| formula | symmetry | case | functional | remark | result |
|---|---|---|---|---|---|
| monoclinic Bi2OSe2 | C2/m, monoclinic | - | r²SCAN+D3(BJ) | - | V/N 25.3 Å^3/atom |
| monoclinic Li2HgSiS2Se2 | C2, monoclinic | - | DFT (PBEsol) | - | formation energy from the elements -0.80 eV atom⁻¹ |
| tetragonal NaGaO2 | I-42d, tetragonal | under biaxial strain of -2% in the (100) plane | DFT (PBEsol) | - | static dielectric constant ε0 7.4 |
| rhombohedral ZnCrF6 | R-3, rhombohedral | +2.4% strain applied along the [0001] axis | HISS | - | maximum local spin moment 1.732 Bohr magnetons; strain energy 1.520 meV per atom; uniaxial stress σ (positive in tension) 1.645 GPa |
| monoclinic Ca2Pd2Zn | C2/m, monoclinic | - | DFT (PBEsol) | - | N(E) within ~0.4 eV of EF 0.402 states/eV per atom |
| hexagonal V2N | - | - | r²SCAN+rVV10 | - | N(E) within ~0.4 eV of EF 0.575 states/eV per atom |
| rhombohedral Ga5N2As3 | R3m, rhombohedral | - | SevenNet-0 (machine-learned potential) | - | frequency of the lowest Γ-point optical mode (negative values denote imaginary frequencies) 38.71 cm⁻¹ |
| cubic HfTa | Fd-3m, cubic | - | DFT (PBEsol) | - | N(E) within ~0.2 eV of EF 1.599 states/eV per atom; mean magnitude of the group velocity on the Fermi surface 4.311 10⁵ m/s |
| Mg2RuPtCu4 | I4/mmm | - | PBEsol+SOC | - | N(E) within ~0.2 eV of EF 0.583 states/eV per atom; maximum local spin moment 0.218 Bohr magnetons; max. abs. orbital moment on a single atom 0.010 Bohr magnetons |
| VGeAs | I4mm | - | HSE06 hybrid DFT | doubtful: the run may have ended in a false, metastable or unconverged electronic or spin state | frequency of the lowest Γ-point optical mode (negative values denote imaginary frequencies) 171.3 cm⁻¹ |
| trigonal Ni9Ga2Ge | P-3m1, trigonal | - | HSE06 hybrid DFT | - | magnetization M 0.34 Bohr magnetons per atom |
| SrCuSn | P63/mmc | - | optB88-vdW | - | bulk modulus B 42 GPa |